Ca2Pt4GaSi3 in C222, In-for-Si substitution (5-fold site), 1 in every 9 substituted by DFT-HSE06 => average DOS within approximately ±0.4 eV of the Fermi level 0.339 states/eV per atom
molybdenum mononitride in P63/mmc by N12 => average DOS within approximately ±0.4 eV of the Fermi level 0.440 states/eV per atom